Computed values

When AuIrSe2 (R-3m, #166) is calculated with LDA, the reciprocal of the direction-averaged inverse hole effective mass is 0.690 m₀.
When ordered Cs0.25Rb0.75Sr0.5Ca0.5As (Fmm2, #42) is calculated with rev-vdW-DF2, the reciprocal of the direction-averaged inverse hole effective mass is 0.878 m₀ and the mixing energy relative to Rb2SrCaAs2 and Cs2SrCaAs2 in the P-4m2 structure is 1.781 meV per atom.
We ran PBEsol on YGaN2 (I-42d, #122) and found that its reciprocal of the direction-averaged inverse hole effective mass is 1.021 m₀.
We ran BEEF-vdW on Rb2MgCdAs2 (P-4m2) (remark: doubtful) and found that its reciprocal of the direction-averaged inverse hole effective mass is 0.523 m₀.
We ran r2SCAN+D3(BJ) on HHgCl3 (P-1, #2) (remark: doubtful) and found that its reciprocal of the direction-averaged inverse hole effective mass is 1.733 m₀.
We ran r2SCAN+D3(BJ) on ordered P2Se0.75S0.25 (Cm, #8) and found that its reciprocal of the direction-averaged inverse hole effective mass is 0.480 m₀, its ω_max(Γ) of the simulation cell is 470.7 1/cm and its mixing energy relative to P2Se and P2S in the P21/m structure is 0.007 meV per atom.
We ran mBJ on ordered Mg0.8Zn0.2O (R-3m, #166) and found that its reciprocal of the direction-averaged inverse hole effective mass is 2.291 m₀.
We ran r2SCAN on ordered RbMg0.5Cd0.5F3 (Fm-3m, #225) (remark: doubtful) and found that its reciprocal of the direction-averaged inverse hole effective mass is 7.180 m₀.
We ran AM05 on ordered In0.2Al0.8P0.6Sb0.4 (R3m, #160) and found that its reciprocal of the direction-averaged inverse hole effective mass is 0.227 m₀.
When Al5Sb3Se3 (Pmm2, #25) is calculated with r2SCAN, the reciprocal of the direction-averaged inverse hole effective mass is 0.287 m₀.
When Ca2Pb3O8 (C2/m, #12) is calculated with PBEsol (remark: doubtful), the reciprocal of the direction-averaged inverse hole effective mass is 5.037 m₀.
When CuAuV2O6 (R3, #146) is calculated with OFR2 (remark: doubtful: it relaxed to a cell whose proportions differ from the given one's by over 8%), the reciprocal of the direction-averaged inverse hole effective mass is 2.024 m₀ and the mixing energy relative to CuVO3 and AuVO3 in the R-3 structure is 39.27 meV per atom.